- BaMg<sub>2</sub>InGe (I4mm, #107): r²SCAN V<sub>zz</sub>(Ge) 6.81 ×10²¹ V/m², EFG asymmetry parameter η at the Ge site 0.00, Ge quadrupolar coupling magnitude 32.3 MHz, position of the highest-frequency peak in the germanium NQR spectrum 5.38 MHz
- Sr<sub>3</sub>NbN<sub>3</sub> (P6<sub>3</sub>/m, #176): r²SCAN V<sub>zz</sub>(Sr) 9.62 ×10²¹ V/m², EFG asymmetry parameter η at the Sr site 0.21, Sr quadrupolar coupling magnitude 71.0 MHz, position of the highest-frequency peak in the strontium NQR spectrum 11.8 MHz, V<sub>zz</sub>(Nb) 29.0 ×10²¹ V/m², EFG asymmetry parameter η at the Nb site 0.00
- CrRh2 (Cmcm): r²SCAN V<sub>zz</sub>(Cr) 1.05 ×10²¹ V/m², EFG asymmetry parameter η at the Cr site 0.73, Cr quadrupolar coupling magnitude 3.80 MHz, position of the highest-frequency peak in the chromium NQR spectrum 2.06 MHz
- TlSb(CO<sub>3</sub>)<sub>2</sub> (C2/c, #15): r2SCAN+rVV10 V<sub>zz</sub>(Tl) -13.1 ×10²¹ V/m², EFG asymmetry parameter η at the Tl site 0.34, V<sub>zz</sub>(Sb) -30.2 ×10²¹ V/m², EFG asymmetry parameter η at the Sb site 0.48, Sb quadrupolar coupling magnitude 397 MHz, position of the highest-frequency peak in the antimony NQR spectrum 114 MHz
- Ca5LaPd6 (Cmmm): r²SCAN V<sub>zz</sub>(La) 1.92 ×10²¹ V/m², EFG asymmetry parameter η at the La site 0.65, La quadrupolar coupling magnitude 9.59 MHz, position of the highest-frequency peak in the lanthanum NQR spectrum 1.96 MHz
- LaHfNi<sub>2</sub>Si<sub>2</sub> (P-3m1, #164): r²SCAN V<sub>zz</sub>(Si) 2.68 ×10²¹ V/m², EFG asymmetry parameter η at the Si site 0.00
- (NH<sub>4</sub>)<sub>2</sub>B<sub>12</sub>H<sub>12</sub> (Fm-3, #202): r2SCAN+rVV10 V<sub>zz</sub>(N) 0.00 ×10²¹ V/m², V<sub>zz</sub>(B) -0.81 ×10²¹ V/m², EFG asymmetry parameter η at the B site 0.12, B quadrupolar coupling magnitude 0.793 MHz, position of the highest-frequency peak in the boron NQR spectrum 0.397 MHz
- Fr2CdSn (Cmcm): r²SCAN V<sub>zz</sub>(Fr) -10.3 ×10²¹ V/m², EFG asymmetry parameter η at the Fr site 0.11, V<sub>zz</sub>(Cd) -24.8 ×10²¹ V/m², EFG asymmetry parameter η at the Cd site 0.30, V<sub>zz</sub>(Sn) -3.61 ×10²¹ V/m², EFG asymmetry parameter η at the Sn site 0.96
- K<sub>2</sub>CeW<sub>3</sub>O<sub>12</sub> (R-3m, #166): r²SCAN V<sub>zz</sub>(K) 0.50 ×10²¹ V/m², EFG asymmetry parameter η at the K site 0.00, K quadrupolar coupling magnitude 0.732 MHz, position of the highest-frequency peak in the potassium NQR spectrum 0.366 MHz, V<sub>zz</sub>(Ce) 4.41 ×10²¹ V/m², EFG asymmetry parameter η at the Ce site 0.00
- C<sub>4</sub>H<sub>10</sub>CdN<sub>6</sub>OS<sub>2</sub> (P2/c, #13): r2SCAN+rVV10 V<sub>zz</sub>(Cd) -17.9 ×10²¹ V/m², EFG asymmetry parameter η at the Cd site 0.28, V<sub>zz</sub>(O) -12.9 ×10²¹ V/m², EFG asymmetry parameter η at the O site 0.88, O quadrupolar coupling magnitude 7.96 MHz, position of the highest-frequency peak in the oxygen NQR spectrum 2.15 MHz
- Sr<sub>3</sub>Ag<sub>4</sub>Sn<sub>2</sub> (C2/m, #12): r²SCAN V<sub>zz</sub>(Sn) 13.1 ×10²¹ V/m², EFG asymmetry parameter η at the Sn site 0.39
- Sc<sub>5</sub>NiRu<sub>4</sub> (P4/mmm, #123): r²SCAN V<sub>zz</sub>(Ni) -1.80 ×10²¹ V/m², EFG asymmetry parameter η at the Ni site 0.00, Ni quadrupolar coupling magnitude 7.05 MHz, position of the highest-frequency peak in the nickel NQR spectrum 3.53 MHz
- Rb<sub>4</sub>KNp<sub>3</sub>O<sub>12</sub> (I4/mmm, #139): r2SCAN+U V<sub>zz</sub>(Rb) 3.56 ×10²¹ V/m², EFG asymmetry parameter η at the Rb site 0.01, Rb quadrupolar coupling magnitude 11.5 MHz, position of the highest-frequency peak in the rubidium NQR spectrum 5.75 MHz, V<sub>zz</sub>(K) 0.152 ×10²¹ V/m², EFG asymmetry parameter η at the K site 0.00
- ScCuAl<sub>4</sub> (Cmcm, #63): r²SCAN V<sub>zz</sub>(Sc) 2.00 ×10²¹ V/m², EFG asymmetry parameter η at the Sc site 0.51, Sc quadrupolar coupling magnitude 10.6 MHz, position of the highest-frequency peak in the scandium NQR spectrum 2.22 MHz, V<sub>zz</sub>(Cu) 1.99 ×10²¹ V/m², EFG asymmetry parameter η at the Cu site 0.07
- NbNi<sub>15</sub>Si<sub>4</sub> (P4/mmm, #123): r²SCAN V<sub>zz</sub>(Nb) 2.64 ×10²¹ V/m², EFG asymmetry parameter η at the Nb site 0.00, Nb quadrupolar coupling magnitude 20.4 MHz, position of the highest-frequency peak in the niobium NQR spectrum 3.41 MHz
- Na<sub>2</sub>LiAs<sub>2</sub> (C2/m, #12): r²SCAN V<sub>zz</sub>(Li) -0.06 ×10²¹ V/m², EFG asymmetry parameter η at the Li site 0.14, Li quadrupolar coupling magnitude 0.060 MHz, position of the highest-frequency peak in the lithium NQR spectrum 0.030 MHz
- La4ZnGeO (Cmcm): r²SCAN V<sub>zz</sub>(Zn) 2.21 ×10²¹ V/m², EFG asymmetry parameter η at the Zn site 0.01, Zn quadrupolar coupling magnitude 6.52 MHz, position of the highest-frequency peak in the zinc NQR spectrum 1.95 MHz, V<sub>zz</sub>(Ge) -6.98 ×10²¹ V/m², EFG asymmetry parameter η at the Ge site 0.04
- Sr<sub>2</sub>Pd<sub>3</sub>AgIn<sub>4</sub> (P-4m2, #115): r²SCAN V<sub>zz</sub>(Sr) -0.49 ×10²¹ V/m², EFG asymmetry parameter η at the Sr site 0.61, Sr quadrupolar coupling magnitude 3.60 MHz, position of the highest-frequency peak in the strontium NQR spectrum 0.582 MHz, V<sub>zz</sub>(Ag) 8.44 ×10²¹ V/m², EFG asymmetry parameter η at the Ag site 0.00
- Am<sub>5</sub>Ru<sub>2</sub>O<sub>12</sub> (C2/m, #12): r²SCAN V<sub>zz</sub>(Ru) 3.88 ×10²¹ V/m², EFG asymmetry parameter η at the Ru site 0.52, Ru quadrupolar coupling magnitude 43.2 MHz, position of the highest-frequency peak in the ruthenium NQR spectrum 12.4 MHz
- Ca<sub>3</sub>Ga<sub>2</sub>Ge<sub>3</sub>O<sub>12</sub> garnet: r²SCAN V<sub>zz</sub>(O) 10.4 ×10²¹ V/m², EFG asymmetry parameter η at the O site 0.40, O quadrupolar coupling magnitude 6.44 MHz, position of the highest-frequency peak in the oxygen NQR spectrum 1.88 MHz
- HfZr<sub>2</sub>NiPd<sub>3</sub>As<sub>4</sub> (Pm, #6): r²SCAN V<sub>zz</sub>(Hf) 13.4 ×10²¹ V/m², EFG asymmetry parameter η at the Hf site 0.88, Hf quadrupolar coupling magnitude 1091 MHz, position of the highest-frequency peak in the hafnium NQR spectrum 215 MHz, V<sub>zz</sub>(Ni) -2.33 ×10²¹ V/m², EFG asymmetry parameter η at the Ni site 0.28
- Ti<sub>4</sub>FeN<sub>2</sub> (Cmcm, #63): r²SCAN V<sub>zz</sub>(Fe) 5.15 ×10²¹ V/m², EFG asymmetry parameter η at the Fe site 0.95, V<sub>zz</sub>(N) -0.25 ×10²¹ V/m², EFG asymmetry parameter η at the N site 0.11, N quadrupolar coupling magnitude 0.121 MHz, position of the highest-frequency peak in the nitrogen NQR spectrum 0.094 MHz
- YPt<sub>2</sub>CuGa (I-4m2, #119): r²SCAN V<sub>zz</sub>(Ga) -1.39 ×10²¹ V/m², EFG asymmetry parameter η at the Ga site 0.00, Ga quadrupolar coupling magnitude 5.76 MHz, position of the highest-frequency peak in the gallium NQR spectrum 2.88 MHz
- Ca5Ga2Al3Sn (P-6m2): r²SCAN V<sub>zz</sub>(Ga) -2.81 ×10²¹ V/m², EFG asymmetry parameter η at the Ga site 0.00, Ga quadrupolar coupling magnitude 11.6 MHz, position of the highest-frequency peak in the gallium NQR spectrum 5.81 MHz, V<sub>zz</sub>(Al) 0.31 ×10²¹ V/m², EFG asymmetry parameter η at the Al site 0.89